DFT results

Pt-Au-Al compound PtAu$_{3}$Al$_{8}$ (space group Pm-3m) by DFT-HSE06 => shear modulus (VRH average) 40.81 GPa, VRH Young's modulus 109.8 GPa, Poisson's ratio (Voigt–Reuss–Hill average) 0.345, longitudinal acoustic velocity (polycrystalline average) 4.726 km/s, shear sound speed (polycrystalline) 2.300 km/s, Debye temperature derived from elastic moduli 293.7 K
Ti-Rh-Mn-Co compound Ti$_{6}$Rh$_{2}$MnCo$_{3}$ (space group I4mm) by DFT-r2SCAN (remark: doubtful) => shear modulus (VRH average) 82.92 GPa, VRH Young's modulus 215.8 GPa, frequency of the highest optical mode at Γ in the computed cell 315.3 1/cm, mixing enthalpy with respect to P4/mmm Ti$_{3}$RhCo$_{2}$ and P4/mmm Ti$_{3}$RhMn$_{2}$ -5.737 meV/atom, Poisson's ratio (Voigt–Reuss–Hill average) 0.301, longitudinal acoustic velocity (polycrystalline average) 6.312 km/s
Cu$_{2}$Hg$_{2}$Ga$_{2}$TeS$_{5}$ (space group P1) by PET-OMAD-S (machine-learned potential) => shear modulus (VRH average) 24.18 GPa, VRH Young's modulus 64.58 GPa, Poisson's ratio (Voigt–Reuss–Hill average) 0.335, longitudinal acoustic velocity (polycrystalline average) 4.004 km/s, shear sound speed (polycrystalline) 1.993 km/s, Debye temperature derived from elastic moduli 238.6 K
Ba3Sr2N2S2 (space group Cm) by SevenNet-0+D3(BJ) (machine-learned potential) => shear modulus (VRH average) 14.61 GPa, VRH Young's modulus 38.33 GPa, frequency of the highest optical mode at Γ in the computed cell 313.1 1/cm, mixing enthalpy with respect to C2/m Sr$_{5}$N$_{2}$S$_{2}$ and C2/m Ba$_{5}$N$_{2}$S$_{2}$ 18.42 meV/atom, Poisson's ratio (Voigt–Reuss–Hill average) 0.312, longitudinal acoustic velocity (polycrystalline average) 3.503 km/s
TaZrCrRu (space group P4mm) by MACE-MPA-0 (machine-learned potential) => shear modulus (VRH average) 81.79 GPa, VRH Young's modulus 214.3 GPa, stiffness matrix element C11 361.8 GPa, stiffness matrix element C12 110.9 GPa, stiffness matrix element C13 109.5 GPa, stiffness matrix element C33 311.2 GPa
Rh-Cu-Al compound RhCuAl$_{2}$ (space group P4/mmm) by MACE-MPA-0 (machine-learned potential) => shear modulus (VRH average) 61.81 GPa, VRH Young's modulus 165.5 GPa, stiffness matrix element C11 288.6 GPa, stiffness matrix element C12 81.17 GPa, stiffness matrix element C13 143.7 GPa, stiffness matrix element C33 226.4 GPa
Pd-Ni-In compound PdNiIn$_{3}$ (space group P3m1) by PET-OMat-S (machine-learned potential) => shear modulus (VRH average) 38.37 GPa, VRH Young's modulus 100.6 GPa, stiffness matrix element C11 128.0 GPa, stiffness matrix element C12 66.68 GPa, stiffness matrix element C13 60.38 GPa, stiffness matrix element C33 175.0 GPa
Ca$_{2}$TeH$_{2}$ (space group I4/mmm) by PET-MAD-S 1.6 (machine-learned potential) => shear modulus (VRH average) 32.00 GPa, VRH Young's modulus 76.69 GPa, stiffness matrix element C11 124.3 GPa, stiffness matrix element C12 2.11 GPa, stiffness matrix element C13 17.77 GPa, stiffness matrix element C33 66.67 GPa
calcium magnesium sulfide (CaMgS$_{2}$) (space group R-3m) by DFT-r2SCAN => shear modulus (VRH average) 45.43 GPa, VRH Young's modulus 112.0 GPa, stiffness matrix element C11 127.5 GPa, stiffness matrix element C12 41.35 GPa, stiffness matrix element C13 39.97 GPa
cesium technetium fluoride (CsTcF$_{6}$) (space group Fm-3m) by SevenNet-0 (machine-learned potential) => shear modulus (VRH average) 2.82 GPa, VRH Young's modulus 7.76 GPa, stiffness matrix element C11 23.80 GPa, stiffness matrix element C12 3.99 GPa, stiffness matrix element C44 0.76 GPa, Poisson's ratio (Voigt–Reuss–Hill average) 0.378
gallium vanadium oxide (GaVO$_{4}$) (space group Cmcm) by PET-OMAD-S (machine-learned potential) => shear modulus (VRH average) 57.61 GPa, VRH Young's modulus 144.7 GPa, Poisson's ratio (Voigt–Reuss–Hill average) 0.256, longitudinal acoustic velocity (polycrystalline average) 6.287 km/s, shear sound speed (polycrystalline) 3.600 km/s, Debye temperature derived from elastic moduli 527.6 K
CuGeSb (space group P2$_{1}$3) by PET-OMAD-S (machine-learned potential) => shear modulus (VRH average) 12.83 GPa, VRH Young's modulus 36.62 GPa, stiffness matrix element C11 105.7 GPa, stiffness matrix element C12 73.35 GPa, stiffness matrix element C44 10.98 GPa, Poisson's ratio (Voigt–Reuss–Hill average) 0.427
Cd$_{4}$SSe$_{2}$Te (space group I-42m) by PET-OMat-S (machine-learned potential) => shear modulus (VRH average) 14.91 GPa, VRH Young's modulus 40.20 GPa, stiffness matrix element C11 55.80 GPa, stiffness matrix element C12 38.50 GPa, stiffness matrix element C13 38.41 GPa, stiffness matrix element C33 55.19 GPa
titanium ruthenium molybdenum nitride (Ti$_{2}$RuMoN$_{2}$) (space group Imm2) by PET-OMAD-S (machine-learned potential) => shear modulus (VRH average) 112.9 GPa, VRH Young's modulus 292.6 GPa, Poisson's ratio (Voigt–Reuss–Hill average) 0.296, longitudinal acoustic velocity (polycrystalline average) 7.071 km/s, shear sound speed (polycrystalline) 3.807 km/s, Debye temperature derived from elastic moduli 562.3 K
barium niobium oxide (Ba$_{2}$Nb$_{2}$O$_{7}$) (space group C2/m) by PET-OMAD-S (machine-learned potential) => shear modulus (VRH average) 16.18 GPa, VRH Young's modulus 43.94 GPa, Poisson's ratio (Voigt–Reuss–Hill average) 0.357, longitudinal acoustic velocity (polycrystalline average) 4.120 km/s, shear sound speed (polycrystalline) 1.940 km/s, Debye temperature derived from elastic moduli 239.1 K
cadmium indium tin oxide (CdIn$_{2}$SnO$_{6}$) (space group R-3) by PET-MAD-S 1.6 (machine-learned potential) => shear modulus (VRH average) 60.51 GPa, VRH Young's modulus 158.9 GPa, stiffness matrix element C11 260.3 GPa, stiffness matrix element C12 129.5 GPa, stiffness matrix element C13 77.44 GPa, stiffness matrix element C33 208.7 GPa